[HSE06 on r2SCAN geometries] InGaZnO4 (amorphous, low density, 5.53 g/cm³), O atom (bonded to 3 In and 1 Zn at 2.00 to 2.17 Å), defect-free, quenched sample 1 (remark: such values missed their lab check; a learned potential made the glass; the sign means little, as η is near 1): quadrupole coupling C_Q of ¹⁷O = 1.79 MHz
[HSE06 on r2SCAN geometries] non-crystalline In–Ga–Zn oxide with [In]:[Ga]:[Zn] = 4:2:3, O atom (bonded to 2 In and 1 Ga; 3.48 Å from the defect) at interstitial H (charge +1; as a hydroxyl; nearest metals Zn at 2.5 Å, In at 2.6 Å, In at 2.9 Å, In at 3.1 Å and Ga at 3.2 Å) (remark: such values missed their lab check; a learned potential made the glass): quadrupole coupling C_Q of ¹⁷O = -3.64 MHz
[r²SCAN] non-crystalline In–Ga–Zn oxide with [In]:[Ga]:[Zn] = 4:1:1, O atom (bonded to 4 In; 2.72 Å from the defect) at an O vacancy holding one H (charge -1; as H on metal; the missing O was bonded to 3 In and 1 Zn; nearest metals Zn at 1.6 Å, In at 2.1 Å, In at 2.2 Å, In at 3.6 Å and In at 3.7 Å) (remark: such values missed their lab check; a learned potential made the glass; it may ionize in a larger cell; metals trap two of the electrons, and in HSE06 such forms are almost never as stable as charge +1; includes a lasting rearrangement of the glass): quadrupole coupling C_Q of ¹⁷O = 1.79 MHz, field-gradient asymmetry η = 0.48
[r²SCAN] amorphous ternary oxide containing indium and zinc in a mole ratio of 1 to 1, O atom (bonded to 3 In and 1 Zn; 3.31 Å from the defect) at an O vacancy (charge 0; the missing O was bonded to 1 In and 3 Zn; nearest metals Zn at 1.4 Å, Zn at 1.8 Å, Zn at 1.9 Å, In at 2.3 Å and Zn at 3.0 Å) (remark: such values missed their lab check; a learned potential made the glass): quadrupole coupling C_Q of ¹⁷O = 2.00 MHz, field-gradient asymmetry η = 0.82
[HSE06 on r2SCAN geometries] amorphous In-Ga-Zn oxide (In:Ga:Zn = 5:1:6), O atom (bonded to 2 In and 1 Zn; 2.82 Å from the defect) at an O vacancy holding two H (charge 0; as two H on metals; the missing O was bonded to 3 In; nearest metals In at 2.0 Å, In at 2.4 Å, In at 2.5 Å, In at 2.6 Å and In at 3.1 Å) (remark: such values missed their lab check; a learned potential made the glass; includes a lasting rearrangement of the glass): quadrupole coupling C_Q of ¹⁷O = 5.49 MHz
[HSE06 on r2SCAN geometries] non-crystalline In–Ga–Zn oxide with [In]:[Ga]:[Zn] = 3:1:1, O atom (neighbours In at 2.09 Å (which has 5 O), In at 2.17 Å (5 O), In at 2.19 Å (5 O); 2.44 Å from the defect) at an O vacancy (charge +2; the missing O was bonded to 4 In; nearest metals In at 2.3 Å, In at 2.4 Å, In at 2.5 Å, In at 2.6 Å and In at 3.6 Å) (remark: such values missed their lab check; a learned potential made the glass): quadrupole coupling C_Q of ¹⁷O = 7.18 MHz, field-gradient asymmetry η = 0.09
[LAK on r2SCAN geometries] amorphous ternary oxide containing indium and gallium in a mole ratio of 1 to 1, O atom (bonded to 3 Ga; 3.92 Å from the defect) at interstitial H (charge -1; as H on metal; nearest metals Ga at 1.6 Å, Ga at 2.0 Å, Ga at 2.8 Å, In at 3.2 Å and In at 3.2 Å) (remark: such values missed their lab check; a learned potential made the glass; usually not the lowest form at this charge): quadrupole coupling C_Q of ¹⁷O = 5.07 MHz
[HSE06 on r2SCAN geometries] non-crystalline In–Ga–Zn oxide with [In]:[Ga]:[Zn] = 5:1:3, O atom (bonded to 4 In at 2.15 to 2.35 Å), defect-free, quenched sample 1 (remark: such values missed their lab check; a learned potential made the glass): quadrupole coupling C_Q of ¹⁷O = 2.65 MHz
[HSE06 on r2SCAN geometries] amorphous form of In2O3, O atom (bonded to 3 In; 3.77 Å from the defect) at interstitial H (charge -1; as H on metal; nearest metals In at 1.8 Å, In at 2.3 Å, In at 2.5 Å, In at 2.5 Å and In at 3.2 Å) (remark: such values missed their lab check; a learned potential made the glass; usually not the lowest form at this charge): quadrupole coupling C_Q of ¹⁷O = 5.65 MHz
[LAK on r2SCAN geometries] amorphous ternary oxide containing indium and gallium in a mole ratio of 1 to 2, O atom (bonded to 3 Ga; 2.33 Å from the defect) at an O vacancy holding two H (charge +2; as one H on metal and a hydroxyl; the missing O was bonded to 4 Ga; nearest metals Ga at 1.8 Å, Ga at 2.0 Å, Ga at 2.2 Å, Ga at 2.2 Å and Ga at 3.3 Å) (remark: such values missed their lab check; a learned potential made the glass): quadrupole coupling C_Q of ¹⁷O = 6.35 MHz
[LAK on r2SCAN geometries] non-crystalline In–Ga–Zn oxide with [In]:[Ga]:[Zn] = 10:1:1, O atom (bonded to 4 In; 3.97 Å from the defect) at interstitial H (charge -1; as a hydroxyl; nearest metals In at 2.4 Å, In at 2.5 Å, In at 2.5 Å, In at 2.6 Å and In at 3.1 Å) (remark: such values missed their lab check; a learned potential made the glass; it may ionize in a larger cell; metals trap two of the electrons, and in HSE06 such forms are almost never as stable as charge +1; includes a lasting rearrangement of the glass): quadrupole coupling C_Q of ¹⁷O = 3.37 MHz
[LAK on r2SCAN geometries] amorphous ternary oxide containing indium and zinc in a mole ratio of 1 to 5, O atom (bonded to 4 Zn; 2.79 Å from the defect) at interstitial H (charge -1; as H on metal; nearest metals Zn at 1.7 Å, Zn at 1.9 Å, Zn at 2.3 Å, Zn at 2.6 Å and Zn at 3.1 Å) (remark: such values missed their lab check; a learned potential made the glass; usually not the lowest form at this charge): quadrupole coupling C_Q of ¹⁷O = 2.46 MHz